Simulation summary

## In2Al2S5O in C2, +2% uniaxial strain along [100]
DFT-PBE results
hole effective mass (harmonic mean over directions): 0.459 m0

## Al3InSc2N6 in No. 8, (001)-plane biaxial strain: -3%
DFT-PBEsol results
hole effective mass (harmonic mean over directions): 0.737 m0
strain-induced change in total energy: 26.78 meV atom⁻¹
average in-plane stress (tensile positive): -13.98 GPa